| Compound | Symmetry | System | Method | Mean NN distance [angstrom] | Film thickness measured between the outermost atomic centers [angstrom] | Shortest nearest-neighbor distance [angstrom] |
|---|---|---|---|---|---|---|
| cubic TaGe(001) surface | P213 | 10.2 Å film | r2SCAN meta-GGA | 2.623 | 8.847 | 2.594 |
| Zn3Se2Te | I-4m2 | (100) surface, 8.2 Å film | HSE06 hybrid DFT | 2.455 | 6.660 | 2.405 |